Calculated properties

amorphous Al2O3 with 7.2 OH per nm², reaction O-H* + Si2H6 → O-SiH2(SiH3)* + H2, 1.11 nm² cell, gas at 10 Pa by transition-state theory on HSE06-D3(BJ)//r²SCAN+rVV10 (remark: r2SCAN+rVV10 missed its lab check on sticking probabilities; includes a surface proton's move; one patch of a glass that a learned potential made; the slab has a lower form; with estimated vibrations) -> log10 of the first-order rate constant for reaction of the adsorbed species, in s⁻¹, at 250 °C 1.3
a-Si₃N₄ slab terminated by NH₂ (4.3 nm⁻²) and NH (4.3 nm⁻²), reaction [C2H3O2]* + RuCpEt(CO)2 → [C2H3O2]Ru(C5H5)Et(CO)* + CO (RuCpEt(CO)2 = dicarbonyl(cyclopentadienyl)(ethyl)ruthenium) at a full inhibitor layer of acetic acid (bound by AcOH + NH2* → C2H3O2* + NH3; 4.3 per nm²), less one molecule per cell,, lateral cell area 1.16 nm², under 10 Pa of gas by transition-state theory on ωB97M-V//r²SCAN+rVV10 (remark: not checked against measurements; an unconfirmed saddle; its edge-sharing tetrahedra may be unusually reactive; one patch of a glass that a learned potential made; the slab has a lower form; with estimated vibrations) -> log10 of the first-order rate constant for reaction of the adsorbed species, in s⁻¹, at 250 °C -14.8
amorphous SiO2 with 4.1 OH per nm², reaction [C11H19O2]* + Mo(CO)6 → [C11H19O2]Mo(CO)5* + CO at a full inhibitor layer of 2,2,6,6-tetramethyl-3,5-heptanedione (enol) (bound by Hthd + OH* → C11H19O2* + H2O; 1.4 per nm²), less one molecule per cell,, 1.45 nm² cell, gas at 10 Pa by transition-state theory on ωB97M-V//r²SCAN+rVV10 (remark: not checked against measurements; from a constrained structure, not a true saddle; one patch of a glass that a learned potential made; the slab has a lower form; with estimated vibrations) -> log10 of the first-order rate constant for reaction of the adsorbed species, in s⁻¹, at 250 °C -13.9
Ru (0001), bare, reaction [C4H7O2]* + HfCp(NMe2)3 → NMe2* + [C4H7O2]Hf(C5H5)(NMe2)2* (HfCp(NMe2)3 = (cyclopentadienyl)tris(dimethylamido)hafnium) at a full inhibitor layer of butanoic acid (bound by nPrCOOH → C4H7O2* + ½ H2; 6.3 per nm²), less one molecule per cell,, lateral cell area 1.57 nm², under 10 Pa of gas by transition-state theory on rev-vdW-DF2//r²SCAN+rVV10 (remark: not checked against measurements; a structure isn't fully relaxed; a surface atom is drawn up, over an unknown barrier; from a constrained structure, not a true saddle; its electronic state is in doubt; with estimated vibrations) -> log10 of the first-order rate constant for reaction of the adsorbed species, in s⁻¹, at 250 °C -57.3
a-HfO₂ (6.7 OH/nm²), reaction O-[C6H11]* + HfCp(NMe2)3 → O-Hf(C5H5)(NMe2)2* + [C6H11]NMe2 (HfCp(NMe2)3 = (cyclopentadienyl)tris(dimethylamido)hafnium) at a full inhibitor layer of 3-hexyne (bound by hexyne + H* → C6H11*; 2.5 per nm²), less one molecule per cell,, lateral cell area 1.19 nm², under 10 Pa of gas by transition-state theory on HSE06-D3(BJ)//r²SCAN+rVV10 (remark: not checked against measurements; an unconfirmed saddle; one patch of a glass that a learned potential made; with estimated vibrations) -> log10 of the first-order rate constant for reaction of the adsorbed species, in s⁻¹, at 250 °C -6.5
bare TiN(100), reaction HfCp2Cl2 → C10H9Cl2Hf* + H* (by C-H scission, with the H going to the surface's N; HfCp2Cl2 = dichlorobis(cyclopentadienyl)hafnium), 1.16 nm² cell, gas at 10 Pa by transition-state theory on optB88-vdW//r²SCAN+rVV10 (remark: r2SCAN+rVV10 missed its lab check on sticking probabilities; with estimated vibrations) -> log10 of the first-order rate constant for reaction of the adsorbed species, in s⁻¹, at 250 °C 4.1
W (110), bare, reaction [C2H3O2]* + Hf(OtBu)4 → OtBu* + [C2H3O2]Hf(OtBu)3* (Hf(OtBu)4 = tetrakis(tert-butoxo)hafnium) at a full inhibitor layer of acetic acid (bound by AcOH → C2H3O2* + ½ H2; 7.4 per nm²), less one molecule per cell,, lateral cell area 1.48 nm², under 10 Pa of gas by transition-state theory on optB88-vdW//r²SCAN+rVV10 (remark: not checked against measurements; from a constrained structure, not a true saddle; with estimated vibrations) -> log10 of the first-order rate constant for reaction of the adsorbed species, in s⁻¹, at 250 °C -52.1